Calculated properties

rhombohedral Ba3MgY3Se8 in R-3m, No. 166, substitutional Te impurity at the Se site (TeSe) (6-fold site), 1 in 16 by HSE12s → density of states within about 0.4 eV of the Fermi energy 0.202 states/eV per atom
cubic Pd5O8 in F-43m, No. 216 by WC (remark: doubtful: the gap is so narrow that the bands may be inverted) → direction-averaged hole mass mh (harmonic mean) 2.809 m₀
rhombohedral SrAg2Zn in R-3m, No. 166 by r2SCAN → formation enthalpy -0.22 eV per atom
rhombohedral LaPd2Ga in R-3m, No. 166 by HSE12 → density of states within about 0.4 eV of the Fermi energy 0.402 states/eV per atom
triclinic Co2Rh4Ni5 in P-1, No. 2 by MACE-MPA-0 (machine-learned potential) → S-wave velocity of the polycrystalline material 3.202 km/s, Debye temperature from elastic wave velocities 460.4 K
tetragonal MgLaCu2Al(100) surface in I-4m2, No. 119, 8.3 Å film by r2SCAN → γ_surf 1.14 J m⁻²
orthorhombic V4C2Si in Cmcm, No. 63, substitutional Sb impurity at the Si site (Sb_Si), 1 in 6 by r2SCAN+D3(BJ) → ΔE_sub 2.12 eV
PtPd2Te3Se3, neutral Pt-on-Te antisite in a sheet, 36-atom cell by HSE06 → computed largest energy gap near the Fermi level 1.121 eV, computed electronic gap between occupied and empty levels 1.121 eV
orthorhombic SrLa5Ag6(010) surface in Cmmm, No. 65, 8.0 Å film by r2SCAN → work function φ 2.90 eV
Heusler ScCu2Ga in Fm-3m, Lu substituting for Sc, 1 in 8 by rev-vdW-DF2 (remark: doubtful: it includes the strain energy of another functional's geometry) → ΔE_sub 0.23 eV
orthorhombic Sc6InAl5 in Immm, No. 71, neutral antisite In on the Al sublattice (InAl) (site 1 of 3), 24-atom cell by PBEsol → density of states within about 0.4 eV of the Fermi energy 0.561 states/eV per atom
monoclinic calcium tungstate in C2/c, No. 15, substitutional Sb impurity at the W site (SbW), 1 in 4 by LMBJ → net spin magnetization integrated over the cell 1 μB, largest on-site spin moment 0.386 μB